{"compound": "amorphous Ga-Zn-O with Ga:Zn = 2:1", "system": "O atom (of a hydroxyl; neighbours Ga at 1.86 Å (which has 4 O), Zn at 1.93 Å (4 O); H at 1.001 Å; 1.0 Å from the defect) at interstitial H (charge +1; as a hydroxyl; nearest metals Zn at 2.3 Å, Ga at 2.4 Å, Zn at 2.6 Å, Zn at 2.8 Å and Ga at 3.1 Å), 1 eV broadening, energies calibrated against the measured ZnO peak", "method": "LAK with a full core hole on r2SCAN geometries", "remark": "not checked against measurements; a learned potential made the glass", "peak cross-section of the O K-edge absorption (1st of 2 peaks) [Mb]": 1.43, "peak cross-section of the O K-edge absorption (2nd of 2 peaks) [Mb]": 0.42}
{"compound": "gaseous WCl5(NEt2)", "system": "name: pentachloro(diethylamido)tungsten", "method": "ωB97M-V//ωB97X-D3(BJ)", "change in the anion's energy on relaxing from the neutral's geometry [eV]": -0.20}
{"compound": "Ir(100) with adsorbed HCOO", "method": "RPBE//rev-vdW-DF2", "remark": "the same calculation in rev-vdW-DF2 missed its lab check", "formation energy (against H2O(g), CH4(g) and H2(g)) [eV]": 1.82}
{"compound": "amorphous Ga-Zn-O with Ga:Zn = 1:2", "system": "Ga atom (bonded to 4 O; 3.40 Å from the defect) at an O vacancy holding one H (charge -1; as H on metal; the missing O was bonded to 2 Ga and 1 Zn; nearest metals Zn at 1.8 Å, Ga at 1.9 Å, Ga at 2.1 Å, Zn at 2.7 Å and Ga at 3.4 Å)", "method": "DFT-r2SCAN", "remark": "not checked against measurements; a learned potential made the glass; metals trap two of the electrons, and in HSE06 such forms are almost never as stable as charge +1; without the cell's charged background, about 0.2 eV higher per unit of positive charge; with the core hole its sign may differ", "initial-state Ga 1s binding-energy shift (relative to its element's mean in the defect-free film) [eV]": 0.17, "initial-state Ga 1s binding-energy shift (relative to the same atom without the defect) [eV]": -0.18}
{"compound": "Pd", "space_group": "Fm3̄m, cubic", "system": "interstitial P, ground-state site, P–Pd coordination number 6, phosphorus uptake from PH₃ with H₂ evolution", "method": "DFT-r2SCAN", "remark": "not checked against measurements; run without spin, though r2SCAN would give the crystal moments", "solution energy (without zero-point energy) [eV]": -1.26, "solution energy (with zero-point energy) [eV]": -1.42}
{"compound": "amorphous mixed oxide of indium, gallium and zinc in the atomic proportions 1:2:1", "system": "O atom (bonded to 1 In, 1 Ga and 2 Zn; to 1 In, 1 Ga and 1 Zn without the defect; 3.91 Å from the defect) at an O vacancy holding two H (charge 0; as two H on metals; the missing O was bonded to 2 Ga and 1 Zn; nearest metals Ga at 1.7 Å, Zn at 2.6 Å, Ga at 2.6 Å, Ga at 3.1 Å and Ga at 3.1 Å)", "method": "DFT-r2SCAN", "remark": "not checked against measurements; a learned potential made the glass; includes a lasting rearrangement of the glass; with the core hole its sign may differ", "initial-state O 1s binding-energy shift (relative to its element's mean in the defect-free film) [eV]": -0.51, "initial-state O 1s binding-energy shift (relative to the same atom without the defect) [eV]": 0.11}
{"compound": "reactant-side complex (gas-phase protolysis, AlCl₂F + HF → AlClF₂ + HCl)", "system": "singlet state", "method": "PBE0-D3(BJ)//ωB97X-D3(BJ)", "remark": "not checked against measurements", "enthalpy at 298 K relative to the separated reactants [kJ/mol]": -57.4}
{"compound": "rhodium silicide RhSi", "space_group": "Pnma, orthorhombic", "system": "Mg hopping between interstitial positions, c > a > b", "method": "DFT-r2SCAN", "Bader charge of Mg (in the lowest state) [e]": 1.59, "magnetic moment of Mg (in the lowest state) [μB]": 0, "relaxation volume (in the lowest state) [Å³]": 18.4, "shortest Mg-Si distance (in the lowest state) [Å]": 2.40, "shortest Mg-Rh distance (in the lowest state) [Å]": 2.42}
{"compound": "surface reaction CH₃NCCH₂_ads → CH₃N_ads + CH₂C_ads on Ni₂Al₃(101̄1), Al termination", "method": "harmonic transition-state theory on r2SCAN+rVV10//rev-vdW-DF2", "remark": "the same calculation in rev-vdW-DF2 missed its lab check on barriers; the barrier may be far too high, as the path may not begin at the reactant's lowest pose", "log10 of the forward rate constant in s⁻¹ (200 °C)": -3.1, "log10 of the forward rate constant in s⁻¹ (300 °C)": -0.2, "log10 of the forward rate constant in s⁻¹ (400 °C)": 1.8, "log10 of the backward rate constant in s⁻¹ (300 °C, per site at unit coverages)": -7.3, "log10 of the reaction probability per collision from the gas (300 °C)": 0.0}
{"compound": "the reaction Rh(cyclo[C(CHCH3)CHCHCHCH])* → Rh* + cyclo[C(CHCH3)CHCHCHCH]* on Rh(100)", "method": "r2SCAN+rVV10//rev-vdW-DF2", "remark": "the same calculation in rev-vdW-DF2 missed its lab check; an adsorbate's ring lies on the surface, and has nearly left its metal; DFT didn't follow the whole path", "activation barrier from the adsorbed reactant [eV]": 0.65}
{"compound": "α-SnO", "system": "F at the O position paired with an O monovacancy, charge +1, atom: O with 4 Sn at 2.15 to 2.26 Å, 2.7 Å from the defect", "method": "HSE06 ΔSCF on r2SCAN geometries", "remark": "such values missed their lab check", "core-level O 1s binding-energy shift (relative to the perfect crystal) [eV]": 0.29}
{"compound": "initially clean Al(111) surface with O at a coverage of 1.2 × 10¹⁴ cm⁻²", "system": "recoil ejection of Al from the surface, Al given momentum along the outward surface normal, 9 Al-Al and 1 Al-O bonds to the rest of the surface, Δz = 0.76 Å below the highest atom, 0.83 nm² cell, 0 K", "method": "r2SCAN molecular dynamics", "remark": "not checked against measurements", "outward kinetic energy left to the Al once it has escaped (estimated after a recoil of 5.224 eV) [eV]": 0.00, "outward kinetic energy left to the Al once it has escaped (estimated after a recoil of 7.224 eV) [eV]": 2.20}
{"compound": "half-cell reaction [TeO₂F₄]²⁻(aq) + 2 H⁺(aq) + 2 e⁻ ⇌ [TeOF₄]²⁻(aq) + H₂O in water", "method": "ωB97M-V/SMD//B3LYP-D4 with no outer waters", "remark": "this method missed its lab check; the method's mean absolute error on like measurements is 0.49 V", "standard reduction potential vs SHE [V]": 1.13}
{"compound": "monoclinic HfO₂ (1̄11) surface after fluorination (18.3 × 10¹⁴ F atoms/cm²)", "system": "surface Hf atom (bonded to 4 F and 4 O; 2.2 Å below the adsorbate-free surface's top heavy atom) beside intact adsorbed H2S, adsorbed at an areal density of 0.76/nm²", "method": "HSE06 ΔSCF on r2SCAN+rVV10 geometries", "remark": "its lab check passed, but had no case like this; the surface is metastable, as it has a lower form; its calibration, in a metal, may not carry over; a bond of the surface opens; less sure for a transition metal in a compound", "core-level Hf 4f7/2 binding energy (from the vacuum level of the adsorbate-free surface, calibrated to one measured line) [eV]": 24.93}
{"compound": "reaction Sc(acac)3* → Sc(acac)2* + acac* on Al/Sc-terminated Al3Sc(111) precovered with 3.4 C2H5 per nm²", "system": "2.03 nm² cell, acac: acetylacetonate", "method": "harmonic transition-state theory on r2SCAN+rVV10//rev-vdW-DF2", "remark": "the same calculation in rev-vdW-DF2 missed its lab check on clean surfaces' barriers; DFT didn't follow the whole path; may be too fast, as any rise to the separated fragments isn't counted", "log10 of the reaction probability per collision from the gas (300 °C, if the layer doesn't block it)": -4.5}
{"compound": "amorphous Ga-Zn oxide (Ga:Zn = 1:5)", "system": "Zn atom (with a share of the trapped electrons; neighbours O at 1.93 and 1.96 Å; H at 2.05 Å; nearest metal Zn at 2.35 Å; 1.82 Å from the defect) at an O vacancy with one H 2.6 Å away (charge -1; as H on metal; the missing O was bonded to 1 Ga and 2 Zn; the metals nearest to the vacant site are Zn at 1.4 Å, Zn at 1.5 Å, Zn at 1.8 Å, Ga at 2.5 Å and Zn at 2.9 Å)", "method": "HSE06 ΔSCF on r2SCAN geometries", "remark": "not checked against measurements; a learned potential made the glass; it may ionize in a larger cell; metals trap two of the electrons, and in HSE06 such forms are almost never as stable as charge +1; without the cell's charged background, about 0.2 eV higher per unit of positive charge", "core-level Zn 2p binding-energy shift (relative to its element's mean in the defect-free film) [eV]": 0.25}